Computed values

r2SCAN with HSE06 band edges run on ZnSiAsP (Cc), Li_Zn, growth conditions most conducive to defect formation finished: formation energy with the Fermi level at midgap = 0.33 eV
HSE06 run on half-Heusler TiRhSb(111) slab, top layer Sb, then Rh, from the bulk band edges finished: IP = 4.96 eV
r²SCAN run on Ca2V2O7(O2) (C2/c), (11-1) facet, top layer Ca, then 2 O finished: computed E_g,surf = 2.18 eV
r2SCAN with HSE06 band edges run on BaSi7N10 (Pc), Si_i (remark: further charges may be stable) finished: transition level ε(2+/+) measured from the VBM = 2.67 eV, transition level ε(2+/+) measured down from the CBM = 2.60 eV, transition level ε(+/0) measured from the VBM = 3.45 eV, transition level ε(+/0) measured down from the CBM = 1.83 eV, transition level ε(0/2-) measured from the VBM = 4.10 eV, transition level ε(0/2-) measured down from the CBM = 1.18 eV
r2SCAN with HSE06 band edges run on LiBa2ReN4 (P21/m), Mn on Li's site (remark: further charges may be stable) finished: transition level ε(3+/2+) measured from the VBM = 0.36 eV, transition level ε(3+/2+) measured down from the CBM = 2.46 eV, transition level ε(2+/+) measured from the VBM = 0.48 eV, transition level ε(2+/+) measured down from the CBM = 2.34 eV, transition level ε(+/0) measured from the VBM = 2.63 eV, transition level ε(+/0) measured down from the CBM = 0.20 eV
r²SCAN run on MgPd2 (Pnma) finished: Mg–Pd nearest-neighbor distance = 2.67 Å
r2SCAN with HSE06 band edges run on scheelite-type ScVO4 (I41/a), F on O's site (remark: further charges may be stable) finished: number of unpaired electrons per defect of charge +1 = 0.00, number of unpaired electrons per defect of charge 0 = 1
r2SCAN with HSE06 band edges run on PdTiO4 (I41md), Ni_Ti, μ_i fixed by the host's decomposition phases (remark: further charges may be stable) finished: ΔE_f(q = 0) with the Fermi energy at the VBM = 0.89 eV, ΔE_f(q = -1) with the Fermi energy at the VBM = 2.15 eV, ΔE_f(q = -2) with the Fermi energy at the VBM = 3.57 eV
r2SCAN+rVV10 run on Ga4BiAs3(110) slab (P-43m), top layer Ga, then 2 As and, on the other side, top layer Ga2BiAs, then Ga finished: surface energy averaged over both terminations = 0.68 J m-2, average isotropic surface stress (positive = tensile) = 0.6 N/m
r2SCAN+rVV10 run on LuHCl (R-3m), neutral H vacancy, H-rich finished: E_form = 0.70 eV
HSE06 run on 4H-SiC (P63mc), Mg on Si's site next to Ti on Si's site finished: transition level ε(+/0) measured from the VBM = 0.17 eV, transition level ε(+/0) measured down from the CBM = 2.97 eV, transition level ε(0/-) measured from the VBM = 0.63 eV, transition level ε(0/-) measured down from the CBM = 2.51 eV, transition level ε(-/2-) measured from the VBM = 1.10 eV, transition level ε(-/2-) measured down from the CBM = 2.04 eV
r2SCAN with HSE06 band edges run on BaAl2Ge2O8 feldspar, F_O, 8f site at (0.05, 0.12, 0.99), most favorable growth conditions for the defect finished: ΔE_f(q = +1) with the Fermi energy at the VBM = -2.12 eV, ΔE_f(q = 0) with the Fermi energy at the VBM = 2.02 eV, ΔE_f(q = -1) with the Fermi energy at the VBM = 5.93 eV